DFT results

When a freestanding (11-20)-oriented film of wurtzite AlN (P63mc, 10 cation layers thick) (H₂O adsorbed on both faces, 4 per 27 Å² on each) is calculated with r2SCAN on r2SCAN+rVV10 geometries (remark: not checked against measurements), the total energy referenced to the bulk P63mc wurtzite crystal and isolated H₂O molecules (T = 0 K) is -449.2 meV per cation.